crystal, space group, system, theory, remark, result
TeO2(100) surface, Fdd2, -, DFT (r2SCAN), -, E_vac − E_VBM 5.66 eV
LiCo4AlO8, F-43m, "temperature: 300, grain: 20", r2SCAN+U, -, "lattice thermal conductivity along the c axis at room temperature (BTE, r2SCAN+U) 77.52 W m-1 K-1"
cubic spinel Zn2GeO4, Fd-3m, "temperature: 300, mass of: Zn, mass: 24.3", "Boltzmann equation in r2SCAN, with Zn's mass set to 24.3", -, "average lattice thermal conductivity at room temperature (BTE, r2SCAN) with the atomic mass of one element changed 14.50 W m-1 K-1; r2SCAN Boltzmann-transport lattice thermal conductivity κl along the best-conducting direction at room temperature after mass substitution on one element 14.50 W m-1 K-1; lattice thermal conductivity along the least conductive direction at room temperature (BTE, r2SCAN, one element's atomic mass modified) 14.50 W m-1 K-1; ratio of κph along the most conductive direction to that along the least conductive at room temperature with one element assigned a different mass (Boltzmann transport, r²SCAN meta-GGA) 1.00; r2SCAN BTE isotope-pure κph at room temperature, averaged over directions, with one element assigned a different mass 14.75 W m-1 K-1; r²SCAN BTE mode-averaged phonon linewidth normalized by frequency at room temperature with mass substitution on one element 1.93 %"
V6CoGa, F4_132, -, DFT (r2SCAN), the magnetic order is undecided, maximum local magnetic moment 0.72 μ_B; volume magnetization μ0M 0.00 T; absolute value of the spin polarization at EF 0.00 %; energy of the lowest non-ferromagnetic order relative to the ferromagnetic state -2 meV per magnetic atom
KLiO2(11-21) surface, P6_3/mmc, -, DFT (r2SCAN), -, surface energy per unit area 0.31 J m⁻²
Ga4SbAs3, P-43m, -, hybrid DFT (HSE06), -, "minimum direct CB1–CB2 splitting near the CBM (HSE06, up to 5 eV) 1.00 eV"
K2C8Br, R-3m, -, DFT (r2SCAN), -, ΔR between polarizations at 633 nm 65 points; mean imaginary relative permittivity ε″ due to interband transitions in the 800–2500 nm range 0.1; average C_abs/V of a small sphere in water (λ = 700–1350 nm) 38.6 μm² per μm³; average C_abs/V of a small sphere in water (λ = 400–700 nm) 3.4 μm² per μm³
Mg3ZnO4, Pm-3m, -, DD-r2SCANH with spin-orbit coupling, -, "DD-r²SCANH direct–fundamental gap difference Eg,dir − Eg 1.07 eV"
TmZr2Pt2AgSn3, P3m1, -, hybrid DFT (HSE06), 4f levels left out, theoretical band gap 0.68 eV
In4Ga3N7, P31, "temperature: 600, bands: hse06, carriers: holes, doping: 19", phonons at Γ and the response to a field (r2SCAN), -, total (electronic + ionic) dielectric constant passed to AMSET 12.6; effective PO phonon energy ħω_PO 77 meV
ZnAl2GeN4, Pmn21, "temperature: 300, mass of: Al, mass: 69.7", "Boltzmann equation in the hybrid HSE06, with Al's mass set to 69.7", -, "average κL at room temperature (HSE06 BTE, one element's mass modified) 94.75 W m-1 K-1; largest principal value of the HSE06 BTE lattice thermal conductivity tensor at room temperature after mass substitution on one element 100.36 W m-1 K-1; phonon thermal conductivity κph in the lowest-κ direction at room temperature, from the Boltzmann equation with the HSE06 hybrid functional and a modified mass for one element 91.65 W m-1 K-1; ratio of maximum to minimum directional lattice thermal conductivity at room temperature from the Boltzmann transport equation with HSE06 and a modified atomic mass for one element 1.09; average isotopically pure lattice thermal conductivity at room temperature (BTE, HSE06, atomic mass of one element changed) 101.84 W m-1 K-1; mean relative phonon linewidth at room temperature (BTE, HSE06, one element's mass changed) 0.43 %"
ReBO4, I4_1/amd, -, DFT (r2SCAN), -, E_form -1.75 eV atom⁻¹
NbMnB4, P6/mmm, -, DFT (r2SCAN), -, total magnetic moment per atom 0.47 μ_B/atom
MgAg3, P4/mmm, spin-orbit: if heavy, "phonons alone in r2SCAN, at 300 K", -, "intrinsic (phonon-limited) resistivity ρe-ph at room temperature (r²SCAN plus SOC correction, if any) 3.53 micro-ohm cm; electronic mean free path ℓ at room temperature from r²SCAN, with any spin–orbit coupling correction included 26.8 nm"
Ti3TaN4, Pm-3m, -, G₀W₀@r2SCAN, -, "G0W0 electron lifetime at 2 eV 3.2 fs; electron λ_inel (2 eV, G₀W₀) 0.8 nm; electron λ_inel (5 eV, G₀W₀) 0.4 nm; hot-hole lifetime at 2 eV (G0W0) 5.3 fs; G0W0 hole inelastic mean free path at 2 eV 4.6 nm"
ReAsS, Pmn2_1, -, r2SCAN+rVV10, -, V/N 16.3 Å³/atom
K4Zn2Sn12Ge9(102) surface, P4_2/mmc, -, DFT (r2SCAN), may be polar, surface energy per unit area 0.64 J m⁻²
Ba4AgHgSnSb, R3m, -, r2SCAN+rVV10, -, crystal density 6.34 g/cm3; cohesion energy 3.20 eV atom⁻¹
Cu3AlTe2I2, P-4m2, -, "r2SCAN with the gap of HSE06, with independent particles", -, film extinction coefficient at 248 nm 1.62; 248 nm refractive index (RI) of the film 3.00
CsRbBi2, P2_1, -, DFT (r2SCAN), -, bulk modulus K 11 GPa
FeMoO3, R3c, -, r2SCAN+U, the magnetic order is undecided, maximum local magnetic moment 3.86 μ_B; volume magnetization μ0M 0.00 T; energy of the lowest non-ferromagnetic order relative to the ferromagnetic state -203 meV per magnetic atom
ScCo2In(210) surface, Fm-3m, -, DFT (r2SCAN), -, surface energy per unit area 1.81 J m⁻²
Ta2Os4ZnSn, P4/mmm, -, hybrid DFT (HSE06), -, V/N 15.4 Å³/atom
ScAlF6, R-3, "temperature: 300, grain: 20", Boltzmann equation in r2SCAN, -, "direction-averaged lattice contribution to the thermal conductivity at room temperature from Boltzmann transport theory at the r2SCAN level 5.54 W m-1 K-1; lowest principal lattice thermal conductivity at room temperature from the phonon Boltzmann equation with r2SCAN force constants 4.96 W m-1 K-1; ratio of largest to smallest principal lattice thermal conductivity at room temperature from the phonon Boltzmann equation at the r²SCAN level 1.35; mean phonon Γ/ω at room temperature (r2SCAN BTE) 2.20 %; off-diagonal fraction κOD/κL at room temperature (BTE, r2SCAN) 7.69 %; isotropically averaged lattice contribution to the thermal conductivity for a crystallite size of 20 nm at room temperature (DFT, r2SCAN) 4 W m-1 K-1"